First-principles data

With r²SCAN, we obtain for silicon on the gallium site adjacent to magnesium on the gallium site (SiGa–MgGa) in wurtzite GaN (net charge 0 e) a q_Bader(N) for one atom 1.1 Å from the defect center of -1.98 e, a N Bader charge averaged over 2 atoms located 2.4 Å from the center of the defect of -1.85 e, a N Bader charge averaged over 2 atoms located 2.6 Å from the center of the defect of -1.72 e, a Ga Bader charge averaged over 4 atoms located 2.7 Å from the center of the defect of 1.61 e, a q_Bader(N) for one atom 3.2 Å from the defect center of -1.85 e and a q_Bader(N) for one atom 3.5 Å from the defect center of -1.72 e. Calculations on a surface N atom (bonded to 2 H and Si, and to Al of the adsorbate; donating an H bond to N; 0.1 Å below the adsorbate-free surface's top heavy atom) beside intact adsorbed AlEt3 on Si(100)(2×1) with 0.5 ML NH2 and 0.5 ML H paired on each dimer, with NH2 confined to one side of the row (areal coverage of 0.85 per square nanometer) with r2SCAN on r2SCAN+rVV10 geometries yield a Bader effective charge of nitrogen in the ground state of -1.70 e and a final-state Bader charge of N, including the core-hole charge of -1.54 e.